First-principles data

Q: What does HSE06 give for a neutral Si-on-Sn antisite in CdSnSiO5 (C2/c) (48-atom cell)?
A: The average displacement of first-nearest-neighbor atoms away from the defect site is -0.216 Å and the maximum displacement of a host atom from its unrelaxed position is 0.263 Å.

Task: estimate the r2SCAN result for a neutral vacancy on the Sr sublattice (VSr) in tetragonal RhSrGeSi2 (#107) (25-atom cell).
Answer: average displacement of first-nearest-neighbor atoms away from the defect site -0.083 Å and maximum displacement of a host atom from its unrelaxed position 0.180 Å

Q: What does PBEsol give for a neutral vacancy on the Hg sublattice (VHg) (site 2 of 6) in triclinic cadmium mercury telluride (CdHg6Te7) (#1) (28-atom cell)?
A: The average displacement of first-nearest-neighbor atoms away from the defect site is -0.306 Å and the maximum displacement of a host atom from its unrelaxed position is 0.350 Å.

Q: What does r2SCAN give for a neutral Se vacancy in Sc2BiSe (R3m) (28-atom cell)?
A: The average displacement of first-nearest-neighbor atoms away from the defect site is 0.032 Å and the maximum displacement of a host atom from its unrelaxed position is 0.084 Å.

Q: What does r2SCAN give for a neutral vacancy on the Al sublattice (VAl) (site 1 of 2) in monoclinic Al2B4N5As (#8) (24-atom cell)?
A: The average displacement of first-nearest-neighbor atoms away from the defect site is 0.083 Å and the maximum displacement of a host atom from its unrelaxed position is 0.202 Å.

Task: estimate the r2SCAN result for a neutral vacancy on the Pt sublattice (VPt) (next to 8 Pt and 4 Zn) in tetragonal platinum zinc antimonide (Pt6ZnSb) (#123) (32-atom cell).
Answer: average displacement of first-nearest-neighbor atoms away from the defect site -0.065 Å and maximum displacement of a host atom from its unrelaxed position 0.104 Å

Q: What does r2SCAN give for a neutral vacancy on the In sublattice (VIn) (site 5 of 6) in trigonal In3PSb2 (#156) (36-atom cell)?
A: The average displacement of first-nearest-neighbor atoms away from the defect site is -0.678 Å and the maximum displacement of a host atom from its unrelaxed position is 2.437 Å.

Q: What does r2SCAN give for neutral antisite Pt on the Sn sublattice (PtSn) (next to 6 Pd and 3 Pt) in trigonal PdPtSn intermetallic (#157) (27-atom cell)?
A: The average displacement of first-nearest-neighbor atoms away from the defect site is 0.065 Å and the maximum displacement of a host atom from its unrelaxed position is 0.603 Å.

Task: estimate the r2SCAN result for a neutral vacancy on the Sr sublattice (VSr) in rhombohedral strontium hafnium oxide (SrHfO3) (#167) (30-atom cell) (remark: doubtful: the cell's symmetry or starting geometry may have kept it from a lower structure).
Answer: average displacement of first-nearest-neighbor atoms away from the defect site 0.202 Å and maximum displacement of a host atom from its unrelaxed position 0.202 Å

Q: What does r2SCAN give for neutral antisite Se on the Ag sublattice (Se_Ag) in trigonal V3Ag2S6Se (#157) (36-atom cell)?
A: The average displacement of first-nearest-neighbor atoms away from the defect site is 0.029 Å and the maximum displacement of a host atom from its unrelaxed position is 0.326 Å.

Task: estimate the r2SCAN result for a neutral vacancy on the Y sublattice (VY) (next to 3 Ge, 2 Se and 1 Te) in monoclinic Y6Ge3Se2Te (#12) (36-atom cell).
Answer: average displacement of first-nearest-neighbor atoms away from the defect site -0.018 Å and maximum displacement of a host atom from its unrelaxed position 0.167 Å

Task: estimate the r2SCAN result for a neutral vacancy on the P sublattice (VP) (site 3 of 5) in orthorhombic GaIn5P5As (#25) (24-atom cell).
Answer: average displacement of first-nearest-neighbor atoms away from the defect site -0.097 Å and maximum displacement of a host atom from its unrelaxed position 1.034 Å

Q: What does r2SCAN give for a neutral vacancy on the Ti sublattice (VTi) (site 1 of 3) in orthorhombic Ti5Ta2Pd intermetallic (#42) (32-atom cell)?
A: The average displacement of first-nearest-neighbor atoms away from the defect site is -0.066 Å and the maximum displacement of a host atom from its unrelaxed position is 0.277 Å.

Task: estimate the r2SCAN result for a neutral vacancy on the vanadium sublattice (v_V) (8-fold site) in tetragonal V3Pd2 intermetallic (#139) (25-atom cell).
Answer: average displacement of first-nearest-neighbor atoms away from the defect site -0.060 Å and maximum displacement of a host atom from its unrelaxed position 0.068 Å

Q: What does r2SCAN give for a neutral vacancy on the Ba sublattice (VBa) in tetragonal barium copper phosphide (BaCu2P2) (#129) (30-atom cell)?
A: The average displacement of first-nearest-neighbor atoms away from the defect site is -0.103 Å and the maximum displacement of a host atom from its unrelaxed position is 0.318 Å.

Task: estimate the r2SCAN result for neutral antisite Ti on the Co sublattice (TiCo) (8-fold site) in trigonal Ti2Co4Al3 intermetallic (#164) (36-atom cell).
Answer: average displacement of first-nearest-neighbor atoms away from the defect site 0.076 Å and maximum displacement of a host atom from its unrelaxed position 0.114 Å